Calculated properties

Task: estimate the DFT (PBEsol) result for Ni substituting for Ca in CaAl2O4 (P21/m) (1 in 4).
Answer: calculated gap between filled and empty levels 0.811 eV

Task: estimate the PET-OMat-S (machine-learned potential) result for Nb₆Zn₂MgIn₃ (I4mm).
Answer: volume 18.5 Å³/atom

Q: What does DFT (PBEsol) give for the (11-20) surface of BaCuSi (P-6m2) (8.2 Å film)?
A: The surface energy is 0.85 J/m2.

Task: estimate the BLYP result for the (10-10) surface of MgIrGe (P-62m) (22.8 Å film).
Answer: work function 3.50 eV

Task: estimate the HISS result for a (110) slab of NbW₂Ge₂Si₄ (I4mm) (9.2 Å film).
Answer: density of states within about 0.2 eV of the Fermi level 0.386 states/eV per atom

Task: estimate the PET-OMat-S+D3(BJ) (machine-learned potential) result for InSb₃S₆ (Cmc2₁).
Answer: volume 24.2 Å³/atom

Q: What does HISS+SOC give for Ag₂CdSiSeTe₃ (Cm)?
A: The mean electron effective mass is 0.13 m_e.

Task: estimate the DFT (PBEsol) result for RbNbAsO₅Cl (P4/nmm).
Answer: formation energy -1.98 eV/atom

Task: estimate the PBEsol+DMFT result for a neutral C vacancy defect (VC) in ZrTiCSe (P6₃mc) (32-atom cell).
Answer: largest lasting moment of a d shell in the paramagnet 0.174 μB and largest instantaneous moment of a d shell 1.579 μB

Q: What does r2SCAN meta-GGA give for a neutral Pt vacancy in PtNiPb2O6 (R3) (40-atom cell) (remark: not the ground state)?
A: The mean outward shift of the defect site's first shell of neighbours is 0.248 Å and the largest shift of a host atom is 1.358 Å.

Task: estimate the r2SCAN meta-GGA result for a (112̄0) slab of CsNiBr₃ (P6₃/mmc) (14.8 Å film).
Answer: electron affinity 4.36 eV

Task: estimate the DFT (PBEsol) result for MoRu3Ni2 (Amm2).
Answer: density of states within about 0.2 eV of the Fermi level 1.032 states/eV per atom

Q: What does r2SCAN+SOC give for a Cu-for-Au substitution (CuAu) in Ca₂Pd₃AuSi₄ (P4̄m2) (1 in 4)?
A: The substitution energy is 0.28 eV.

Q: What does DFT (PBEsol) give for an O-for-N substitution (ON) (site 2 of 2) in CdSiN₂ (Pna2₁) (1 in 16)?
A: The substitution energy is -1.29 eV.

Q: What does r2SCAN meta-GGA give for a Mg-for-Co substitution (MgCo) in TiCoGe (P31m) (1 in 9) (remark: doubtful: the cells may be in different spin or electronic states, so their differences needn't come from the stated change)?
A: The density of states within about 0.4 eV of the Fermi level is 0.498 states/eV per atom, the spin polarisation near the Fermi level is 16.59 %, the net spin moment of the cell is 5.061 μB and the largest spin moment on one atom is 1.209 μB.

Task: estimate the r2SCAN meta-GGA result for a neutral Ca vacancy defect (VCa) (16-fold site) in Ca₃Pt₂Ni₇ (R3̄m) (36-atom cell).
Answer: density of states within about 0.4 eV of the Fermi level 0.864 states/eV per atom, spin polarisation near the Fermi level -46.12 % and largest spin moment on one atom 0.521 μB

Task: estimate the PET-MAD-S 1.6 (machine-learned potential) result for Ta₈Nb₂MoW (I4/mmm).
Answer: bulk modulus 143 GPa

Q: What does HSE06 hybrid DFT give for CsTlO2 (R-3m)?
A: The calculated smallest direct gap is 2.326 eV.

Q: What does EV93 give for SnSiO₄ (P6₃mc)?
A: The calculated band gap is 3.33 eV.

Task: estimate the r2SCAN meta-GGA result for a neutral Sn-on-Fe antisite in MgFeSn2O6 (R3) (40-atom cell, from the pure elements) (remark: doubtful: the reference from which the result counts may be unsound).
Answer: formation energy 0.84 eV

Task: estimate the OFR2 result for Sb substituting for Sn in Fe6SnSi (P4/mmm) (1 in 4).
Answer: density of states within about 0.4 eV of the Fermi level 0.792 states/eV per atom, spin polarisation near the Fermi level -21.88 %, net spin moment of the cell 46.26 μB and largest spin moment on one atom 2.643 μB

Task: estimate the HSE06 hybrid DFT result for an As-for-Ge substitution (AsGe) in InGeO₃ (P3̄1m) (1 in 6) (remark: doubtful: it includes the strain energy of another functional's geometry).
Answer: substitution energy 2.50 eV

Task: estimate the r2SCAN+rVV10 result for Mn substituting for Li in CsLiHgTe2 (I-4m2) (1 in 5) (remark: doubtful: the moment doesn't fit the electron count, so bands are partly filled on this k-mesh).
Answer: net spin moment of the cell 5.111 μB and largest spin moment on one atom 4.501 μB

Q: What does DFT (PBEsol) give for MgAg₂I₄ (I4̄2m)?
A: The elastic Debye temperature is 109.2 K.

Q: What does HSE06 hybrid DFT give for a (110) slab of NaH₃ZnO₃ (P4₂bc) (7.6 Å film)?
A: The surface energy is 0.61 J/m2.

Q: What does DFT (PBEsol) give for P substituting for O (site 1 of 2) in SrHfO3 (Pnma) (1 in 24)?
A: The net spin moment of the cell is 1 μB and the largest spin moment on one atom is 0.438 μB.

Task: estimate the GLLB-SC result for Ba2CP2Br2 (C2/m) (remark: doubtful).
Answer: mean electron effective mass 5.56 m_e

Task: estimate the r2SCAN+rVV10 result for ZrTiMoIr (F-43m).
Answer: density of states within about 0.4 eV of the Fermi level 0.719 states/eV per atom

Q: What does HSE06 hybrid DFT give for PtPdTe₄ (C2/m)?
A: The calculated band gap is 0.00 eV.

Task: estimate the SCAN+rVV10 result for a Sn-for-Sc substitution (SnSc) in Mg₂ScBiO₆ (R3) (1 in 7) (remark: doubtful: it includes the strain energy of another functional's geometry).
Answer: substitution energy 5.22 eV

Q: What does HSE06+D3 give for InSbSe (Pm)?
A: The mean spacing of the layers is 7.329 Å.

Task: estimate the r2SCAN meta-GGA result for a Cu-for-Ni substitution (CuNi) (site 1 of 3) in Mg₃Ni₅O₈ (R3̄m) (1 in 10) (remark: not the ground state).
Answer: substitution energy 0.89 eV